Calculated properties

ordered Ba0.5Sr0.5NbO3 (space group P4/mmm, tetragonal), at a pressure of 10 GPa by DFT (PBEsol) => mean atomic volume 12.6 Å^3/atom
CoPbH3 (space group Cmcm, orthorhombic) by vdW-DF => near-Fermi-level density of states (DOS, window half-width ≈ 0.2 eV) 0.474 states/eV per atom
Li3Mn8O16 (space group P-4m2, tetragonal) by PBE+U => E_f -1.99 eV atom⁻¹
Co2RuPtSi8 (space group Pmm2, orthorhombic) by revPBE => near-Fermi-level density of states (DOS, window half-width ≈ 0.4 eV) 0.398 states/eV per atom